{"compound": "CrNi14Pt", "space_group": "P4/mmm", "method": "r2SCAN meta-GGA", "saturation magnetisation μ_0M_s [T]": 0.90, "spin polarisation at the Fermi level [%]": -55}
{"compound": "tetragonal Sc5Si2Te", "space_group": "I4/mcm", "method": "r2SCAN meta-GGA", "saturation magnetisation μ_0M_s [T]": 0.22, "spin polarisation at the Fermi level [%]": 44}
{"compound": "hexagonal Y6FeSn2", "space_group": "P-62m", "method": "r2SCAN meta-GGA", "saturation magnetisation μ_0M_s [T]": 0.052, "spin polarisation at the Fermi level [%]": 21}
{"compound": "cubic MgCr2Se4", "space_group": "Fd-3m", "method": "r2SCAN meta-GGA", "saturation magnetisation μ_0M_s [T]": 0.45}
{"compound": "trigonal KAgNpBr6", "space_group": "P-31c", "method": "r2SCAN+U", "saturation magnetisation μ_0M_s [T]": 0.11}
{"compound": "Co5Ir", "space_group": "Pmmn", "method": "r2SCAN meta-GGA", "saturation magnetisation μ_0M_s [T]": 1.74, "spin polarisation at the Fermi level [%]": -66}
{"compound": "monoclinic Ca2MnIr2", "space_group": "C2/c", "method": "r2SCAN meta-GGA", "saturation magnetisation μ_0M_s [T]": 0.032, "spin polarisation at the Fermi level [%]": -34}
{"compound": "tetragonal Y7Co6Al7", "space_group": "P4/mbm", "method": "r2SCAN meta-GGA", "saturation magnetisation μ_0M_s [T]": 0.046, "spin polarisation at the Fermi level [%]": -6}